First-principles data

1. MoTeSe (space group P-6m2): r2SCAN with spin–orbit coupling valence spin splitting 210 meV, conduction spin splitting 17 meV
2. KNa2Sb (space group Fm-3m): HSE06 hybrid DFT computed least direct gap 1.50 eV, computed band gap with spin-orbit coupling 1.31 eV, computed least direct gap with spin-orbit coupling 1.31 eV; vs measured: band gap = 1.0 eV (cubic, p-type photocathode)
3. Hf8Ti2FeSb5 (space group I422): r2SCAN meta-GGA mean Bader charge (Hf) 1.01 e, mean Bader charge (Ti) 0.87 e, mean Bader charge (Fe) -1.30 e, mean Bader charge (Sb) -1.71 e
4. CrPdAu2 (space group Fm-3m): r2SCAN meta-GGA formation energy -0.11 eV/atom